Simulation summary

DFT-r2SCAN run on monoclinic PdGe14Si17 [Pm] finished: bare plasma frequency ω_pl = 1.20 eV, rms Fermi velocity ⟨v_F²⟩^(1/2) = 3.54 ×10⁵ m/s, ρ·λ = 138 ×10⁻¹⁶ Ω m², lowest plasma frequency ω_p = 0.15 eV, max. plasma freq. = 2.00 eV, resistivity–mean free path product along the best axis = 51.9 ×10⁻¹⁶ Ω m²
r²SCAN+rVV10 run on monoclinic Sr8NiCu2 [C2/m] finished: product of resistivity and electron mean free path along the least favourable axis = 60.1 ×10⁻¹⁶ Ω m², transport spin polarization = -37 %
DFT-r2SCAN run on hexagonal Sc3CuAu2Zn3 [P-62m] finished: per-atom electron population of the occupied Sc(3d) states = 2.0, E_F-referenced center of mass of the occupied Sc 3d partial DOS = -2.09 eV, per-atom electron population of the occupied Cu(3d) states = 9.8, E_F-referenced center of mass of the occupied Cu 3d partial DOS = -3.32 eV, per-atom electron population of the occupied Au(5d) states = 9.6, E_F-referenced center of mass of the occupied Au 5d partial DOS = -5.46 eV
r²SCAN+rVV10 run on Ba2AlSbTe5 [Cmc21] finished: avg. Bader charge (Ba) = 1.41 e, avg. Bader charge (Al) = 1.93 e, avg. Bader charge (Sb) = 0.70 e, avg. Bader charge (Te) = -1.09 e
DFT-r2SCAN run on monoclinic Co2GaGe2 [C2/c] finished: maximum local spin magnetic moment μ_spin within a sphere = 0.93 μ_B
r²SCAN+rVV10 run on tetragonal RbSb4F13 [I4/m] finished: energy above the convex hull = 71 meV/atom, energy of cohesion = 3.86 eV/atom, crystal density = 4.78 g/cm³, ΔH_f (incl. SOC) = -2.540 eV/atom
DFT-r2SCAN run on tetragonal V4Ir5Zn [P4/mmm] finished: average Bader volume of V = 8.9 Å^3, average Bader volume of Ir = 18.3 Å^3, average Bader volume of Zn = 10.3 Å^3
DFT-r2SCAN run on tetragonal GdScSi [I4/mmm] finished: d ln M/d ln V = 0.02, incompressibility K = 75.1 GPa
DFT-r2SCAN run on monoclinic PdPt3Sb2 [C2/m] finished: theoretical bandgap energy = 0.00 eV
r²SCAN+rVV10 run on monoclinic Tl3MnSn2Te6 [C2/m] finished: E_F-referenced center of mass of the occupied Sn 5s partial DOS = -6.74 eV, per-atom electron population of the occupied Sn(5p) states = 2.1, per-atom electron population of the occupied Te(5s) states = 1.8, E_F-referenced center of mass of the occupied Te 5s partial DOS = -11.17 eV, per-atom electron population of the occupied Te(5p) states = 4.3, E_F-referenced center of mass of the occupied Te 5p partial DOS = -2.60 eV
DFT-r2SCAN run on Rb2Be3S4 [Ibam] finished: first-neighbor distance r(Be–S) = 2.13 angstrom, first-neighbor distance r(Rb–S) = 3.34 angstrom
r²SCAN+rVV10 shifted to the HSE06 gap run on Cs3PrAc2Se6 [C2/m] finished: refractive index along c* at a wavelength of 589 nm = 2.25, index of refraction along b at a wavelength of 589 nm = 2.36, real part of the refractive index for E ∥ a at 589 nm = 2.36
r²SCAN + SOC run on 10H-SiC [P3m1] finished: r2SCAN band gap with spin-orbit coupling = 2.37 eV; vs experiment: SiC (4H, P63mc): band gap 3.27 eV (298 K)
r²SCAN+rVV10 run on rhombohedral K3La3TiS8 [R-3m] finished: m_e* in the ab plane = 1.3 m_0, electron mass parallel to the c-axis = 9.5 m_0
DFT-r2SCAN run on tetragonal ordered SrZn2In0.5Al1.5 [P-4m2] finished: density of electronic states at ε_F = 0.37 per eV per atom
DFT-r2SCAN run on tetragonal Ca2Pt3CuAl4 [P-4m2] finished: per-atom electron population of the occupied Pt(5d) states = 9.2, E_F-referenced center of mass of the occupied Pt 5d partial DOS = -3.95 eV, per-atom electron population of the occupied Cu(3d) states = 9.8, E_F-referenced center of mass of the occupied Cu 3d partial DOS = -3.44 eV, per-atom electron population of the occupied Al(3p) states = 2.4, E_F-referenced center of mass of the occupied Al 3p partial DOS = -3.36 eV
DFT-r2SCAN run on tetragonal Sr5ZnIn4 [P4/mmm] finished: elastic modulus c11 = 44.0 GPa, elastic modulus c12 = 21.2 GPa, elastic modulus c13 = 24.8 GPa, elastic modulus c33 = 42.8 GPa, elastic modulus c44 = 29.6 GPa, elastic modulus c66 = 30.0 GPa
DFT-r2SCAN run on SrYNi2In4 [Amm2] finished: product of resistivity and electron mean free path along the least favourable axis = 21.7 ×10⁻¹⁶ Ω m²
DFT-r2SCAN run on rhombohedral Co3Sn2Se2 [R-3m] finished: ε_1 at 633 nm = 8.9, ε″(633 nm) = 17
r²SCAN+rVV10 run on CaAl2(NH2)8 [Pc] finished: electric field gradient V_zz at Ca = -0.60 ×10²¹ V/m², Ca-site field-gradient asymmetry parameter = 0.80, absolute value of eQV_zz/h at the calcium nucleus = 0.588 MHz, highest Ca NQR frequency = 0.117 MHz
r²SCAN + SOC run on orthorhombic Cs2Ce2S5 [Cmce] finished: valence-band spin splitting = 0.00 meV, linear-in-k valence-band spin-splitting parameter = 0.00 eV Å, energy separation of the spin-split conduction bands = 0.00 meV, spin-splitting coefficient α_CB = 0.00 eV Å
r²SCAN+U run on monoclinic CeVO3 [P2_1/c] finished: saturation magnetization = 0.19 T
DFT-r2SCAN run on orthorhombic ZrTiBi [Cmcm] finished: interband ε_2 at 0.5 eV = 58, interband ε_2 at 0.75 eV = 44, interband ε_2 at 1 eV = 29, interband ε_2 at 1.25 eV = 27, interband ε_2 at 1.5 eV = 27, interband ε_2 at 2 eV = 19
DFT-HSE06 run on monoclinic FrIBr6 [C2/m] finished: theoretical bandgap energy = 1.85 eV